When C8H6Te2 (P21/c) is calculated with rVV10, the bulk modulus is 13 GPa.
We ran HSE06 on Ta7Ge (Pm-3) (in the V7Ge lattice) and found that its bulk modulus is 557 GPa.
When GaNiSc2 (P4/mmm) is calculated with MACE-MPA-0 (machine-learned potential), the bulk modulus is 84 GPa.
We ran r2SCAN on Pb2LiRbS3 (Cm) (remark: doubtful: it relaxed to a cell whose proportions differ from the given one's by over 8%) and found that its bulk modulus is 11 GPa.
We ran SG4 on CdHg4Se2Te3 (I-4m2) and found that its bulk modulus is 44 GPa.
When Mg4Se2I3Br (Cm) is calculated with r2SCAN+D3(BJ), the bulk modulus is 25 GPa.
We ran PBEsol on ordered Na0.5Li0.5GeCl3 (R3) and found that its bulk modulus is 9 GPa.
When PtCr7 (I4/mmm) is calculated with MACE-MPA-0 (machine-learned potential), the bulk modulus is 178 GPa.
When Mg2Hg2ZnS5 (R3m) is calculated with PET-OMat-S (machine-learned potential), the bulk modulus is 54 GPa.
When rhombohedral AlBiO3 is calculated with MACE-MPA-0 (machine-learned potential), the bulk modulus is 118 GPa.
When Ag6TaMg (P4/mmm) (in the MgTaPd6 lattice) is calculated with r2SCAN, the bulk modulus is 218 GPa.
When Ti2MoPt (P4/mmm) is calculated with MACE-MPA-0 (machine-learned potential), the bulk modulus is 176 GPa.
When MnCs2F4 (I4/mmm) is calculated with r2SCAN, the bulk modulus is 40 GPa.
When Ti3Hf3GeSi2 (P-62m) is calculated with r2SCAN, the bulk modulus is 149 GPa.
When Ag3V (Pm-3m) is calculated with WC, the bulk modulus is 111 GPa.
We ran SevenNet-0 (machine-learned potential) on BeNaAs (P4/nmm) and found that its bulk modulus is 53 GPa.
When WCaAs3 (C2/m) is calculated with PET-OMAD-S (machine-learned potential), the bulk modulus is 34 GPa.
Experiment gives MgO (cubic, Fm-3m) at ambient pressure a bulk modulus of 160 GPa. When B2 MgO (at 4 GPa) is calculated with AFQMC, the bulk modulus is 168 GPa.
When Nb2HfBaO8 (P-3m1) is calculated with PBEsol, the bulk modulus is 67 GPa.
When Ti2InN (R-3m) is calculated with HSE06, the bulk modulus is 159 GPa.
We ran MACE-MPA-0 (machine-learned potential) on NiAgCu4Co2 (Pmm2) and found that its bulk modulus is 138 GPa.
We ran r2SCAN on Zr2TaHfGe2 (P4mm) and found that its bulk modulus is 139 GPa.
When Al3CuRh2 (P4/mmm) is calculated with SevenNet-l3i5 (machine-learned potential), the bulk modulus is 170 GPa.
We ran HSE06 on Ti3TaP2 (I4mm) and found that its bulk modulus is 190 GPa.
We ran WC on CaSiS3 (Pm-3m) and found that its bulk modulus is 78 GPa.
We ran r2SCAN on Cu4Ni3Co (Cmm2) and found that its bulk modulus is 179 GPa.
We ran PET-OMat-S (machine-learned potential) on CoVGe (P-43m) and found that its bulk modulus is 148 GPa.
We ran PET-OMAD-S (machine-learned potential) on ordered Sr0.5Ca0.5Sn0.5Ge0.5Se2 (P1) and found that its bulk modulus is 38 GPa.
We ran EAM (force field) on AgNi4Pt5 (P4/mmm) and found that its bulk modulus is 198 GPa.
We ran PBEsol on InGa5Sb3As3 (Pmm2) and found that its bulk modulus is 56 GPa.
We ran SevenNet-0 (machine-learned potential) on TaZrLu2N4 (P2/m) and found that its bulk modulus is 224 GPa.
We ran SevenNet-0 (machine-learned potential) on ScCu3O6 (Cmmm) and found that its bulk modulus is 171 GPa.